* monoclinic ZrO2, substitutional calcium on the zirconium site, charge -1, spin 1/2, about C1 symmetry, nucleus: O with 3 Zr at 2.04 to 2.18 Å, 2.75 Å from the atom with the most spin: DD-PBE0 on HSE06 geometries (remark: this charge is never the stable one) isotropic ¹⁷O hyperfine coupling a -8.84 MHz, axial ¹⁷O hyperfine coupling b (A∥ = a + 2b) -9.98 MHz, quadrupole coupling eQVzz/h of ¹⁷O -1.25 MHz, net spin on the atom (in its Voronoi cell) 0.058 electrons